Computed values

Within r²SCAN+rVV10 with HSE06 band edges, CoO(100) grown on monoclinic Ga2O3(100) is found to have a VBO (CoO relative to Ga2O3) of 2.32 eV and a CBO (CoO relative to Ga2O3) of 1.76 eV.
In4Te3(010) grown on YNiBi(110) was studied in r²SCAN+rVV10 with HSE06 band edges, where its VBO (In4Te3 relative to YNiBi) equals -0.264 eV and its CBO (In4Te3 relative to YNiBi) equals -0.0165 eV.